At the optB88-vdW level, monoclinic ordered Mg0.5Zn0.25Hg0.25S0.25Se0.75 (space group #6) (at p = 4 GPa) shows a hole mass (harmonic mean over directions) of 0.323 m_e. According to DFT-r2SCAN, rock-salt SrO (space group Fm-3m) (+3% biaxial strain in the (110) plane) has a hole mass (harmonic mean over directions) of 0.952 m_e, an energy relative to the unstrained cell of 17.16 meV/atom and a mean in-plane stress, positive in tension of 5.288 GPa.